rev-vdW-DF2 run on MoO2I2(ads) → MoO2I(ads) + I(ads) on the Mo(321) surface (remark: it probably has a faster way to split) finished: molybdenum-iodine distance in the activated complex (bond being broken) = 3.27 Å, imaginary frequency of the transition state (magnitude, rigid slab) = 44 cm-1, net atomic Bader charges summed over the adsorbate in the transition state = -2.22 e, ZPE correction to the forward barrier = -0.02 eV